LDA predicts that NbZrTa₂Si₂ in Fmm2, no. 42 (on the lattice of HfZrTa2Si2) has a density of states N(E) averaged over approximately EF ± 0.2 eV of 0.634 states/eV per atom. As measured, unstrained MnAl (τ, P4/mmm) has an ordered moment of 1.94 μB (for Mn). HISS gives τ-MnAl (-1% uniaxial strain along [100]) a density of states N(E) averaged over approximately EF ± 0.2 eV of 0.317 states/eV per atom, a spin polarization near the Fermi level of -9.55 % and a largest local magnetic moment (spin contribution) of 4.324 μB.